Calculated properties

Formula; Space group; System; Method; Remark; Lattice strain perpendicular to the (0001) planes [%]
Cd2PI; R3m, no. 160; +0.75% isotropic strain within the (0001) plane; GGA-PBEsol; -; -0.473
ordered GaSe0.75S0.25; P3m1, no. 156; -4.5% isotropic strain within the (0001) plane; r2SCAN+D3(BJ); -; 2.315
Ge5Si2C; P3m1, no. 156; +1% isotropic strain within the (0001) plane; DFT-LDA; -; -0.373
Nb7Ni6; R-3m; +3% biaxial strain in the (0001) plane; GGA-PBE; -; -2.289
CaZn2; P6/mmm, no. 191; +2% isotropic strain within the (0001) plane; r²SCAN; -; -3.667
LaYAl2O6; R32, no. 155; -1.6% isotropic strain within the (0001) plane; GGA-PBE; -; 0.791
T2-MgAl2C2; -; -1.2% isotropic strain within the (0001) plane; GGA-PBEsol; -; 0.517
Nb2WMo2; R-3m, no. 166; -1% isotropic strain within the (0001) plane; r²SCAN; -; 1.290
PbSi5N8; R-3m; +3% biaxial strain in the (0001) plane; GGA-PBEsol; -; -1.138
FeNbSe4; P-6m2, no. 187; -2.4% isotropic strain within the (0001) plane; rev-vdW-DF2; -; 1.484
BaCo2AsPO8; R3, no. 146; -2% isotropic strain within the (0001) plane; GGA-PBE; -; 2.665
NiMn; R-3m, no. 166; +3% isotropic strain within the (0001) plane; DFT-LDA; -; -1.564
YInAlN3; P3m1, no. 156; -2% isotropic strain within the (0001) plane; GGA-PBEsol; -; 1.027
hcp iron; -; +1.5% isotropic strain within the (0001) plane; GGA-PBEsol; -; -0.779
V2WMoS8; P-6m2, no. 187; +0.75% isotropic strain within the (0001) plane; rev-vdW-DF2; -; -0.330
ordered Sn1.5Ge1.5N4; R3, no. 146; -0.8% isotropic strain within the (0001) plane; GGA-PBE; -; 0.399
MgNiFe4O8; R3m, no. 160; -2.4% isotropic strain within the (0001) plane; r²SCAN; not the ground state; 2.229
HfZr2Ti2N5; R3m, no. 160; -0.75% isotropic strain within the (0001) plane; GGA-PBEsol; -; 0.591
TiSn3S4Te4; R3m, no. 160; -0.8% isotropic strain within the (0001) plane; GGA-PBEsol; -; 0.678
sulfur; P3121, no. 152; +1.5% isotropic strain within the (0001) plane; PBE+D3(BJ); -; -0.247
Al2NP; P3m1, no. 156; -1% isotropic strain within the (0001) plane; GGA-PBEsol; -; 0.755
ordered CdS0.5Te0.5; P3m1, no. 156; +0.75% isotropic strain within the (0001) plane; GGA-PBEsol; -; -0.644
Fe3SnSi; R3m; +2% biaxial strain in the (0001) plane; GGA-PBE; -; -1.090
tetradymite-type Sb2SeTe2; -; +1.5% isotropic strain within the (0001) plane; PBE+D3(BJ); -; -1.653